* ScNi2Zn (P4/mmm): HSE06 C13 74.04 GPa, C33 256.1 GPa, C44 54.09 GPa, Poisson's ratio from the Hill-averaged bulk and shear moduli 0.327